According to DFT (r2SCAN), N on C's site next to O on C's site in 4H-SiC in P63mc (4H polytype, charge -1, on the C site with 4 Si at 1.89 Å and the C site with 4 Si at 1.88 to 1.90 Å) has a Bader charge on a single Si atom at 1.6 Å from the defect centre of 1.97 e, a Bader charge on a single Si atom at 2.2 Å from the defect centre of 2.80 e, a Bader charge on a single Si atom at 2.3 Å from the defect centre of 2.82 e, a Bader charge on a single Si atom at 2.5 Å from the defect centre of 1.84 e, a Bader charge on a single Si atom at 2.6 Å from the defect centre of 2.81 e and a Bader charge on a single C atom at 2.6 Å from the defect centre of -2.74 e.

According to r2SCAN on r2SCAN+rVV10 geometries, a surface Si atom (bonded to 2 Si, and to N and Co of the adsorbate; 1.5 Å below the adsorbate-free surface's top heavy atom) beside reacted Co(CO)3(NO) (turned into C3HCoNO4 (with H from the slab, on Si)) on Si(100)-2×1 surface saturated with H–Si–Si–OH dimers, all oriented the same way within a row (at a coverage of 0.85/nm²) (remark: the surface is metastable, as it has a lower form; other products may be lower) has a Bader effective charge of silicon in the ground state of 0.70 e and a QTAIM charge of Si in the presence of the core hole, including the hole's charge of -0.15 e.

According to r2SCAN on r2SCAN+rVV10 geometries, a surface Si atom (bonded to 4 N; 0.6 Å below the adsorbate-free surface's top heavy atom; one of 3 alike) beside intact adsorbed EtOH on bare β-Si3N4(10-10) (coverage 0.76 per nm²) (remark: a bond of the surface opens) has a Bader effective charge of silicon in the ground state of 2.98 e, a QTAIM charge of Si in the presence of the core hole, including the hole's charge of 2.77 e and a range (max − min) of Si 2p3/2 shifts over like atoms in the initial-state approximation of 0.18 eV.

According to r2SCAN on r2SCAN+rVV10 geometries, a surface Si atom (bonded to 2 Si and Ge, and to N of the adsorbate; 0.6 Å below the adsorbate-free surface's top heavy atom) beside intact adsorbed Hf(NMe2)4 on bare Si0.5Ge0.5(100), with buckled dimers (p(2×2)) (coverage 0.82 per nm²) (remark: one random arrangement of the alloy; a bond of the surface opens) has a Bader effective charge of silicon in the ground state of 0.61 e and a QTAIM charge of Si in the presence of the core hole, including the hole's charge of -0.33 e.

At the DFT (r2SCAN) level, silicon at the aluminum position (SiAl) in Mo3Al intermetallic in Pm-3n, cubic shows a Bader charge on Si of -0.65 e, a magnetic moment on the Si atom of 0 μ_B, a relaxation volume ΔV_rel of -2.3 Å^3 and a shortest Si-Mo interatomic distance of 2.75 angstrom.

At the r2SCAN on r2SCAN+rVV10 geometries level, a surface Si atom (bonded to 3 O, and to O of the adsorbate; 1.5 Å below the adsorbate-free surface's top heavy atom) beside reacted NO (turned into CH3NO (with CH3 from the slab, on Si)) on amorphous SiO2 bearing 4.1 silicon-bound CH3 groups per square nanometer (at a coverage of 0.69/nm²) (remark: one small patch, and a learned potential made the glass; other products may be lower) shows a Bader effective charge of silicon in the ground state of 3.20 e and a QTAIM charge of Si in the presence of the core hole, including the hole's charge of 3.43 e.

At the DFT (r2SCAN) level, the lanthanum-phosphorus pair (LaHf–PSi) in zircon-type HfSiO4 (charge -2, atom: Si with 4 O at 1.67 to 1.71 Å and 1 P at 2.30 Å, 2.3 Å from the defect) shows a ground-state partial charge on silicon from Bader analysis of 3.13 e and a Δq_Bader(Si) relative to the pristine bulk of -0.06 e.